ThAg2 (space group P6/mmm), (11-20) surface, 9.6 Å film by DFT-r2SCAN -> E_vac − E_F 3.75 eV
cubic Laves phase SrRh2 by optB88-vdW -> electronic density of states near the Fermi level (within about 0.4 eV) 1.254 states/eV per atom
defect stannite zinc gallium sulfide, (101) slab, 9.3 Å slab by HSE06@PBE -> electron affinity 3.88 eV
indium aluminum oxide InAl3O6 (space group R3, #146) by DFT-PBE -> Hill-averaged shear modulus G_H 110.5 GPa, Hill-averaged Young's modulus 280.7 GPa, C11 391.0 GPa, C12 153.6 GPa
Al5PAs2Sb2 (space group Cm, #8), neutral As antisite on the Al site (next to 3 As and 1 Sb), 30-atom cell, chemical potentials of the pure elements by DFT-PBE -> formation enthalpy 1.92 eV
germanium(II) telluride, two-dimensional structure by WC -> calculated energy gap 0.85 eV
B2NP (space group P3m1, #156), neutral N vacancy defect, 36-atom cell, chemical potentials of the pure elements by DFT-PBEsol -> formation enthalpy 2.06 eV
GaTeCl (space group Pnnm, #58), two-dimensional structure, 3-layer by HSE06+D3(BJ)-ATM -> calculated energy gap 3.13 eV
Co-Ni-Al compound CoNiAl2 (space group P4/mmm, #123), (110) slab, 8.2 Å slab by DFT-PBEsol -> E_vac − E_F 4.89 eV
hexagonal tantalum disilicide by DFT-PBE -> unit-cell edge length a 4.808 Å, unit cell dimension c 6.595 Å, D_calc 8.948 g/cm3, average nearest-neighbor distance 2.583 Å, shortest nearest-neighbor distance 2.566 Å; vs experiment: a = 4.782, c = 6.569 Å (CrSi2 type, hexagonal), density = 9.14 g/cm³ (given as specific gravity)
lanthanum trialuminide, (0001)-oriented film, roughly 9 angstroms thick by r²SCAN+rVV10 (remark: doubtful) -> electronic density of states near the Fermi level (within about 0.2 eV) 0.525 states/eV per atom
CdBiO2Cl (space group P2_1/m, #11), two-dimensional structure, number of layers: 1 by PBE+D3(BJ) -> E_vac − E_VBM 6.90 eV
In2Ga2As3Sb (space group Pmm2, #25) by DFT-PBEsol -> unit-cell edge length a 4.241 Å, b lattice parameter 8.454 Å, unit cell dimension c 5.997 Å, D_calc 5.527 g/cm3, average nearest-neighbor distance 2.548 Å, mean Ga–neighbor distance (4 nearest neighbors) 2.536 Å
Na4SnS4 (space group P-421c), (001) surface, 7.0 Å film by PET-OMAD-S (machine-learned potential) -> E_surf 0.38 J m-2
B6As (space group R-3m) by revPBE -> calculated largest E_g near the Fermi energy 2.735 eV, calculated electronic gap between occupied and empty levels 2.735 eV; vs experiment: band gap = 3.47 eV
indium gallium selenide InGaSe2 (space group P6_3mc, #186) by GLLB-SC -> average electron effective mass 0.11 mₑ
CdZnP2S6 (space group C2) by PBE+D3(BJ) -> mean P–neighbor distance (4 nearest neighbors) 2.089 Å
bismuth orthophosphate (space group Cmcm, #63), (100) slab, 10.5 Å slab by DFT (LDA) -> E_vac − E_VBM 7.71 eV
SrNi2Ge2 (space group I4/mmm), (101) surface, 11.5 Å film by DFT-PBEsol -> E_vac − E_F 4.42 eV
PtSn4-type IrSn4, (110) slab, 8.5 Å slab by DFT-PBE (remark: doubtful) -> electronic density of states near the Fermi level (within about 0.2 eV) 0.481 states/eV per atom
SiGe5C2 (space group P-42m) by PET-OMat-S (machine-learned potential) -> Hill-averaged shear modulus G_H 58.89 GPa, Hill-averaged Young's modulus 147.1 GPa, alloy formation enthalpy from the P-43m parent compounds Si3Ge5 and Ge5C3 105.6 meV/atom, Poisson's ratio (Voigt–Reuss–Hill average) 0.249, Vickers hardness H_V from an empirical formula 8.892 GPa, longitudinal wave velocity of the polycrystalline aggregate 5.911 km/s
Pt-Ag compound Pt4Ag (space group P-1, #2) by DFT-PBEsol -> volume per atom 15.3 Å3/atom
ZrTaMoWSi8 (space group P2, #3) by DFT-PBEsol -> mean W–neighbor distance (14 nearest neighbors) 2.850 Å, mean Mo–neighbor distance (14 nearest neighbors) 2.848 Å
wurtzite boron monophosphide, (10-10) slab, 13.8 Å slab by HSE06@PBE -> calculated energy gap 1.21 eV; vs experiment: bulk BP (F-43m): band gap = 2.0 eV (298 K)
indium(II) telluride (space group R3m, #160), two-dimensional structure, 2-layer by PBE+D3(BJ) -> average nearest-neighbor distance 2.825 Å, geometric thickness (center to center of the outermost atoms) 14.31 Å, average interlayer distance d 8.710 Å
cesium potassium sodium selenide CsKNa2Se2 (space group P-4m2, #115) by PBEsol+D3 (remark: doubtful: the cell and its end members may not have kept one structure) -> alloy formation enthalpy from the F-43m parent compounds KNaSe and CsNaSe 7.892 meV/atom
indium aluminum phosphide InAlP2 (space group Cm, #8) by GFN1-xTB (tight binding) -> B_0 69 GPa
magnesium scandium gallium oxide MgScGaO4 (space group R3m, #160) by DFT-PBEsol -> volume per atom 11.2 Å3/atom
L12 TiZn3 (space group Pm-3m), (111) surface, 17.8 Å film by DFT-PBEsol -> E_vac − E_F 3.98 eV
copper indium aluminum selenide Cu2InAlSe4 (space group P-3m1, #164), neutral In vacancy defect, 32-atom cell, chemical potentials of the pure elements by DFT-PBEsol (remark: doubtful: it includes the strain energy of another functional's geometry) -> formation enthalpy 2.61 eV
Pt-Cu compound PtCu3 (space group Pm-3m, #221) by DFT-PBEsol -> electronic density of states near the Fermi level (within about 0.2 eV) 0.444 states/eV per atom
GeSi15 (space group P3m1) by DFT-PBEsol -> unit-cell edge length a 3.840 Å, unit cell dimension c 25.39 Å